{"compound": "aqueous conversion of [Zn(SO3)(H2O)5] (octahedral, singlet, ligand bound by 1 O) to [Zn(SO3)(H2O)3] (square pyramidal, singlet, ligand bound by 2 O)", "system": "balanced by liquid water; ligand, in any protonation state: sulfite", "method": "PBE0-D3(BJ)/SMD//B3LYP-D4 with no outer waters", "remark": "not checked against measurements", "Gibbs energy change under standard-state conditions at 25 °C [kJ mol⁻¹]": 5.5}
{"compound": "the gas-phase dissociative ionization e⁻ + Hf(MeCp)2Me(OMe) → Hf(MeCp)2Me⁺ + OCH3 + 2 e⁻", "method": "r2SCAN-D4//ωB97X-D3(BJ)", "remark": "not checked against measurements", "thermodynamic threshold (T = 0 K) [eV]": 9.97}
{"compound": "a-InZnO (In:Zn = 1:5)", "system": "In atom (bonded to 5 O; 3.49 Å from the defect) at an O vacancy holding one H (charge -1; as H on metal; the missing O was bonded to 3 In; nearest metals In at 2.1 Å, In at 2.1 Å, In at 2.3 Å, In at 3.5 Å and Zn at 3.5 Å)", "method": "DFT-r2SCAN", "remark": "not checked against measurements; a learned potential made the glass; it may ionize in a larger cell; metals trap two of the electrons, and in HSE06 such forms are almost never as stable as charge +1; without the cell's charged background, about 0.2 eV higher per unit of positive charge; with the core hole its sign may differ", "In 1s binding energy shift in the initial-state approximation, relative to the In mean in the pristine film [eV]": -0.19, "In 1s BE shift (initial state only, same atom, defective minus pristine) [eV]": -0.10}
{"compound": "amorphous SiO2 with 4.1 OH per nm²", "system": "reaction O-H* + O-Si(nPr)(OMe)2* → (O)2Si(nPr)(OMe)* + MeOH (later ligand exchange; following O-H* + Si(nPr)(OMe)3 → O-Si(nPr)(OMe)2* + MeOH; the grafted Si is bonded to one O of the surface), 1.45 nm² cell", "method": "r2SCAN+rVV10", "remark": "one patch of a glass that a learned potential made", "ZPE correction to the reaction energy, with separated products as the final state [eV]": -0.04}
{"compound": "Ge(001)-(2×1):H", "system": "reaction GaCl3(g) + H* → GaCl2* + HCl(g) (exchange with a surface group; the two bonds swap partners) at a surface Ge atom, 2.56 nm² supercell", "method": "transition-state theory on rev-vdW-DF2//r2SCAN+rVV10", "remark": "not checked against measurements; a lower path may exist", "log10 of the number of barrier crossings per second per free site from the gas at 1 Torr, 300 °C": -0.8, "log10 of the number of barrier crossings per second per free site from the gas at 1 Torr, 400 °C": -0.3, "log10 of the number of barrier crossings per second per free site from the gas at 1 Torr, 500 °C": 0.0, "log10[k(300 °C)/s⁻¹], starting from the adsorbed state": 4.6, "log10[k(400 °C)/s⁻¹], starting from the adsorbed state": 5.9, "log10[k(500 °C)/s⁻¹], starting from the adsorbed state": 6.8}
{"compound": "CsCl-type CaHg", "method": "PBEsol + Boltzmann transport with electron-phonon scattering", "remark": "the same calculation in r2SCAN missed its lab check", "resistivity due to electron-phonon scattering at 295 K [uOhm cm]": 10.8, "carrier mean free path of the electrons at 295 K, as the ρλ product over the electron-phonon resistivity [nm]": 9.74}
{"compound": "tetragonal (P42/nmc) HfO2 with Ti on 6.25% of the cation sites", "system": "clamped to the polar phase's (111) plane at +2% biaxial strain, in its own lowest orientation, one quasi-random Hf30Ti2O64 cell", "method": "r2SCAN+rVV10", "remark": "not checked against measurements; the tetragonal cell is distorted, and is tetragonal only on average", "tr(ε∞)/3": 4.81}
{"compound": "ScRuSi", "space_group": "P-62m", "system": "r2SCAN structure", "method": "LAK", "Fermi velocity averaged over the Fermi surface [×10⁵ m/s]": 4.89}